Calculated properties

At the r²SCAN+rVV10 level, a freestanding (101)-oriented HfO2 thin film 8 cation layers thick, cut from the ferroelectric orthorhombic Pca2_1 phase (bulk polarization along c, 1×2 supercell, F⁻ bound to the positive termination and F in place of O on the negative one, 1 of each per 73 Å² cell) (remark: not checked against measurements) shows a bond length averaged over cation layer 7 counting inward from the face toward which the polarization points of 2.120 Å and a bond length averaged over cation layer 8 counting inward from the face toward which the polarization points of 2.065 Å.
At the r²SCAN+rVV10 level, a free-standing (011) film of 8 cation layers cut from polar orthorhombic (Pca21) Hf0.5Zr0.5O2 (polar axis c, Hf and Zr in alternate planes, bare, faces named by its polarization as cut) (remark: not checked against measurements; the film left that phase as it relaxed, and what it became depends on the search) shows a bond length averaged over cation layer 7 counting inward from the face toward which the polarization points of 2.136 Å and a bond length averaged over cation layer 8 counting inward from the face toward which the polarization points of 2.110 Å.
At the r²SCAN+rVV10 level, a freestanding (101)-oriented ZrO2 thin film 8 cation layers thick, cut from the ferroelectric orthorhombic Pca2_1 phase (polar axis [001], H2O-covered surfaces (2 H2O/37 Å² each)) (remark: not checked against measurements; it may have no barrier to the lower form; only metastable) shows a bond length averaged over cation layer 7 counting inward from the face toward which the polarization points of 2.133 Å and a bond length averaged over cation layer 8 counting inward from the face toward which the polarization points of 2.121 Å.